Simulation summary

Measurements on B2Nd3Ni13 (phase not stated) find a saturation moment per atom of 0.381 μB (4.2 K, at 9 T).
Task: estimate the DFT (LDA) result for B2Nd3Ni13 (space group P6/mmm) (remark: 4f moments left out).
Answer: magnetic moment 0.0 μB per atom